According to r2SCAN+rVV10, Mg3TeO5 in P21/m has a calculated band gap of 3.5 eV. According to DFT-r2SCAN, SrIn2RuO6 in R3 has a calculated band gap of 0.0 eV. At the DFT-r2SCAN level, W2CuSn in P3m1 shows a calculated band gap of 0.0 eV. According to DFT-HSE06, NiCm2HfAs2F4 in P3m1 has a calculated band gap of 0.8 eV. According to DFT-HSE06, Th14Hf7TiO44 in P1 has a calculated band gap of 5.1 eV. At the DFT-HSE06 level, famatinite Ga0.75Al0.25As shows a calculated band gap of 1.7 eV. Experiment gives Ga0.75Al0.25As (alloy, F-43m) a band gap of 1.81 eV (film, 300 K, direct, reflectivity). At the r2SCAN+rVV10 level, YMoSbO7 in P212121 shows a calculated band gap of 2.5 eV. According to DFT-r2SCAN, Li7SbTe2 in Imm2 has a calculated band gap of 1.7 eV.